Simulation summary

## gas-phase reaction e + Cr(CO)5(PH3) → CO⁺ + Cr(CO)4(PH3) + 2e
ωB97M-V//ωB97X-D3(BJ) results
remark: not checked against measurements
thermochemical onset at 0 K: 15.87 eV

## gas-phase dissociative ionization e⁻ + Y(NH2)(OiPr)2 → Y(NH2)(OiPr) + OiPr⁺ (rearranged) + 2 e⁻
B2GP-PLYP-D3(BJ)//ωB97X-D3(BJ) results
remark: not checked against measurements
thermochemical onset at 0 K: 10.52 eV